First-principles data

Sc4C2As in Cmcm; r2SCAN; ħω_p: 1.20 eV; root-mean-square Fermi velocity: 2.20 ×10⁵ m/s; interconnect figure of merit ρλ: 92.7 ×10⁻¹⁶ Ω m²; ħω_p,min: 0.20 eV; ħω_p (max): 1.50 eV; ρ_0λ along the best axis: 54.4 ×10⁻¹⁶ Ω m²
ZnAl5S8 in F-43m; r2SCAN; ħω_p: 3.17 eV; root-mean-square Fermi velocity: 6.47 ×10⁵ m/s; interconnect figure of merit ρλ: 32.0 ×10⁻¹⁶ Ω m²
Ag5Au6Ge in Immm; r2SCAN; ħω_p: 5.97 eV; root-mean-square Fermi velocity: 9.03 ×10⁵ m/s; interconnect figure of merit ρλ: 13.0 ×10⁻¹⁶ Ω m²; ħω_p,min: 5.77 eV; ħω_p (max): 6.12 eV; ρ_0λ along the best axis: 12.3 ×10⁻¹⁶ Ω m²
La4CuAg in P4/mmm; r2SCAN; ħω_p: 3.74 eV; root-mean-square Fermi velocity: 4.01 ×10⁵ m/s; interconnect figure of merit ρλ: 15.7 ×10⁻¹⁶ Ω m²; ħω_p,min: 2.90 eV; ħω_p (max): 4.09 eV; ρ_0λ along the best axis: 12.5 ×10⁻¹⁶ Ω m²
DyZnAl in P63/mmc; r2SCAN; ħω_p: 4.26 eV; root-mean-square Fermi velocity: 4.72 ×10⁵ m/s; interconnect figure of merit ρλ: 14.9 ×10⁻¹⁶ Ω m²; ħω_p,min: 3.44 eV; ħω_p (max): 4.62 eV; ρ_0λ along the best axis: 13.8 ×10⁻¹⁶ Ω m²
Mg4Zr5 in I4/mmm; r2SCAN; ħω_p: 2.32 eV; root-mean-square Fermi velocity: 2.44 ×10⁵ m/s; interconnect figure of merit ρλ: 24.0 ×10⁻¹⁶ Ω m²; ħω_p,min: 2.12 eV; ħω_p (max): 2.68 eV; ρ_0λ along the best axis: 18.6 ×10⁻¹⁶ Ω m²
TiIrPdZn in I-4m2; r2SCAN; ħω_p: 4.63 eV; root-mean-square Fermi velocity: 6.06 ×10⁵ m/s; interconnect figure of merit ρλ: 14.2 ×10⁻¹⁶ Ω m²; ħω_p,min: 2.14 eV; ħω_p (max): 7.43 eV; ρ_0λ along the best axis: 5.63 ×10⁻¹⁶ Ω m²
NaYCu2P2 in P-3m1; r2SCAN; ħω_p: 2.36 eV; root-mean-square Fermi velocity: 5.74 ×10⁵ m/s; interconnect figure of merit ρλ: 53.8 ×10⁻¹⁶ Ω m²; ħω_p,min: 1.47 eV; ħω_p (max): 2.69 eV; ρ_0λ along the best axis: 43.9 ×10⁻¹⁶ Ω m²